DFT results

Within DFT-PBEsol, the band of the rock of CH3 bonded to N (mixed with the bend of CH bonded to two C and Hf; the 3rd highest in wavenumber of 3 such; 4 modes per cell) at the reacting site after the step O-H* + HfCp(NMe2)3 → O-Hf(C5H5)(NMe2)2* + HNMe2 on (101) surface of α-cristobalite SiO2 with 4.9 Q³ silanols/nm² (slab model with a cell area of 1.6 nm²) (remark: not checked against measurements; the product may have lower forms; rough, from few k-points) is found to have an absolute IR intensity A per cell (E ∥ surface, both directions summed) of 15 km/mol.